Simulation summary

We ran r²SCAN on Pb3Gd2Zr3O12 (Im-3m) (remark: the magnetic order is undecided) and found that its magnetic moment per atom is 0.00 μB/atom.
We ran r²SCAN on ZnAl2SnN4 (I-4) and found that its magnetic moment per atom is 0.00 μB/atom.
We ran r2SCAN, harmonic on Al3BC (P63cm) and found that its r2SCAN wavenumber of the lowest Γ-point optical phonon (negative when imaginary) is 119 cm⁻¹, its maximum Γ-point phonon frequency ω_max (r²SCAN, no non-analytic term correction) is 863 cm⁻¹, its minimum r2SCAN phonon frequency at cell-doubling zone-boundary points (negative if imaginary) is 98 cm⁻¹, its r²SCAN minimum phonon frequency (negative if imaginary, otherwise set to 0) is 0 cm⁻¹, its maximum phonon frequency (r2SCAN) is 863 cm⁻¹ and its r²SCAN mean phonon frequency is 448 cm⁻¹.
When BLa3Sb (110) (Pm-3m) is calculated with r²SCAN, the E_surf is 0.73 J/m^2.
When BrCl3GeMg2Se (P-3m1) is calculated with r²SCAN, the magnetic moment per atom is 0.00 μB/atom.
When Cu2MgNi3 (R3m) is calculated with r²SCAN, the bulk modulus B_0 is 148 GPa.
We ran r²SCAN on a neutral vacant S site (VS) in Ac2AuRb3S4 (P21/m) (sulfur-rich environment) and found that its E_form is 5.14 eV.
We ran HSE on ordered Sc0.8In0.2N (I4/m) and found that its calculated minimum vertical gap between the valence and conduction bands is 2.53 eV and its calculated electronic band gap E_g with SOC included is 1.99 eV.
When the (211) surface of double perovskite Ba2ScTaO6 (Fm-3m) is calculated with r²SCAN, the E_surf is 1.46 J/m^2.
We ran r2SCAN+rVV10 on ORbTe2Zr2 (Amm2) and found that its magnetic moment per atom is 0.00 μB/atom.
We ran HSE on As2MgTeY2 (P4/nmm) and found that its calculated energy gap is 0.00 eV.
We ran r2SCAN+rVV10 on HgIn8PbSe20Zn5 (I-4) and found that its enthalpy of formation is -0.65 eV/atom.
When bismuth(III) selenide (Bi2Se3) (P63mc) is calculated with r2SCAN+rVV10, the calculated minimum vertical gap between the valence and conduction bands is 0.66 eV. Experimentally, Bi2Se3 (tetradymite, R-3m) has a band gap of 0.27 eV (298 K).
When CoNiSi2 (P21) is calculated with r²SCAN, the average volume per atom is 10.8 A^3/atom.
When the (130) surface of Cs2AgH2I2F3 (C2) is calculated with r2SCAN+rVV10, the E_surf is 0.22 J/m^2.
We ran r²SCAN on La2Pd4Zn3 (Cmce) and found that its magnetic moment per atom is 0.00 μB/atom.
When O4SbSc (P2/c) is calculated with HSE, the calculated energy gap is 4.81 eV.
When FHfLa2O7Ta (010) (P-1) (against: GaN) is calculated with r²SCAN, the depth of the valence band maximum below the vacuum level in semilocal DFT is 7.11 eV and the electron affinity χ from a semilocal functional is 2.42 eV.
When Ba2AgWO6 (I4/m) is calculated with r²SCAN (remark: the magnetic order is undecided), the maximum on-site magnetic moment is 0.35 μB, the saturation magnetization is 0.06 T, the absolute spin polarisation at the Fermi level is 45 % and the FM stabilisation energy against the most favourable competing order is 0.0 meV per magnetic atom.
We ran r²SCAN on a neutral vacant Tb site (VTb) in HSeTb (P-6m2) (remark: unsure; 4f moments left out) and found that its ΔM_tot per vacancy is 0.00 μB.
We ran RPBE on the (001) surface of TaRh2 (Pnma) and found that its H adsorption energy (RPBE) is -0.36 eV, its S adsorption energy (RPBE) is -1.77 eV and its ΔE_H* − ΔE_S* (RPBE) is 1.41 eV.
When As2InK3 (Ibam) is calculated with r2SCAN+rVV10, the volumetric mass density is 3.21 g cm⁻³, the signed distance to the hull of all other phases (positive above) is -21 meV/atom and the cohesive energy of the solid is 2.53 eV/atom.
When Ba6Na4Rb2Sr3Te12 (P-3m1) is calculated with G0W0 with spin-orbit coupling, the calculated energy gap is 3.23 eV.
When Na2SrLa2CdTe2O12 (P1) is calculated with r²SCAN, the enthalpy of formation is -2.28 eV/atom.